First-principles data

With r²SCAN+U+rVV10, we obtain for TlCrGe2Cl8 (P-3) an average volume of thallium atoms by Bader partitioning of 31.2 Å3, an average volume of chromium atoms by Bader partitioning of 9.0 Å3, an average volume of germanium atoms by Bader partitioning of 18.2 Å3 and an average volume of chlorine atoms by Bader partitioning of 27.8 Å3.
Calculations on RbAg2Br2Cl (P21/m) with r²SCAN+rVV10 yield a hole effective mass at 13° from the c axis of 4.0 mₑ, a hole effective mass along b of 4.2 mₑ and a m* of holes at 13° from the normal to (100) of 8.2 mₑ.
With r2SCAN, we obtain for the Mössbauer signal from 155Gd nuclei in Gd2GeO7C (P-1) a mean isomer shift δ with respect to a source in SmPd3 of 0.58 mm/s.
Calculations on C14H14MnN2O5S2 (C2/c) with r²SCAN+rVV10 yield a shear modulus of 7.4 GPa, a Young's modulus E of 19.7 GPa, a lateral contraction ratio ν of 0.32, a ρ_calc of 1.78 g/cm3, a bulk modulus B of 17.6 GPa and a universal elastic anisotropy index of 2.5.